We ran r²SCAN+rVV10 on tetrakis(dimethylamido)hafnium adsorbed on a full inhibitor layer of butanethiol (bound by BuSH → C4H9S* + H*; 0.8 per nm²) on bare amorphous HfO2 (1.19 nm² cell) (remark: one patch of a glass that a learned potential made) and found that its closest approach of the molecule's N to any surface Hf atom is 2.28 Å, its closest approach of the molecule's Hf to any surface O atom is 2.21 Å, its elevation of the precursor's Hf above the highest non-hydrogen atom of the undisturbed layer is -0.4 Å and its net Bader charge of the adsorbed molecule is 0.13 e.